AlMe2Cl adsorbed on bare monoclinic ZrO2(001) (molecularly adsorbed at 0.93 per nm²) was studied in rev-vdW-DF2//r²SCAN+rVV10 (remark: not checked against measurements; the surface is metastable, as it has a lower form; at best metastable, as a reacted form is lower in r2SCAN+rVV10; a bond of the surface opens), where its binding energy relative to ½ (Me2AlCl)2 in the gas phase (negative = more stable than the free molecule) equals -2.15 eV.
Within rev-vdW-DF2, Ru(acac)2(CO)2 adsorbed on Ru(10-15) (acac: acetylacetonate) (remark: some starts fell apart, so it may be short-lived) is found to have a ΔZPVE on adsorption of -0.14 eV, a net Bader charge of the adsorbate of -1.46 e, a Δφ on adsorption at 1.69 nm² per adsorbate of -0.28 eV and a wavenumber of the stiffest harmonic adsorbate mode of 3057 1/cm.
Within r²SCAN-D4//ωB97X-D3(BJ), an intermediate of the gas-phase ligand exchange Ti(N(CH3)2)4 + SiH2Cl2 → Ti(N(CH3)2)3Cl + SiH2ClN(CH3)2 (on the singlet surface but off the reaction path, with the old bonds as well as the new) (remark: not checked against measurements) is found to have a H − H(separated reactants) at 298 K of -22.0 kJ mol⁻¹.
Within optB88-vdW//rev-vdW-DF2, CH2NH2* dissociation into CH2* + NH2* on the silicon-terminated (210) surface of TiSi (b < c < a setting) (remark: not checked against measurements) is found to have a reaction energy at infinite separation of the adsorbed species of -0.61 eV.